Q: What does r2SCAN meta-GGA give for an O atom (bonded to 3 Ga; to 3 Ga and 1 Zn without the defect; 2.69 Å from the defect) at an O vacancy holding one H (charge +1; as H on metal; the missing O was bonded to 2 In and 1 Ga; nearest metals In at 2.0 Å, Ga at 2.0 Å, In at 2.1 Å, Ga at 3.0 Å and In at 3.5 Å) in underdense amorphous InGaZnO₄ of density 5.24 g/cm³ (remark: such values missed their lab check; a learned potential made the glass)?
A: The ¹⁷O C_Q is -3.74 MHz and the quadrupole asymmetry parameter η is 0.81.